Simulation summary

HSE06 run on 4H-carborundum (P63mc, No. 186), B-O pair (B(C)–O(C)), 4H polytype, charge 0, spin 1/2, on the hexagonal site of C and the quasi-cubic site of C, about Cs symmetry, nucleus: C with 4 Si at 1.87 to 1.89 Å, 4.62 Å from the atom with the most spin finished: A(¹³C) principal value (smallest in magnitude) = 14.9 MHz, ¹³C hyperfine principal value A_2 (intermediate in magnitude) = 15.0 MHz, principal ¹³C hyperfine coupling constant of largest magnitude = 20.1 MHz, part of the ¹³C hyperfine constant a_iso due to core-electron spin polarization = -1.48 MHz
HSE06 run on C (Fd-3m), vacancy of C, charge +1, spin 1/2, about C2v symmetry, nucleus: C with 4 C at 1.53 to 1.55 Å, 2.42 Å from the atom with the most spin, mean of 2 alike finished: A(¹³C) principal value (smallest in magnitude) = 22.1 MHz, ¹³C hyperfine principal value A_2 (intermediate in magnitude) = 22.1 MHz, principal ¹³C hyperfine coupling constant of largest magnitude = 34.6 MHz, part of the ¹³C hyperfine constant a_iso due to core-electron spin polarization = -3.91 MHz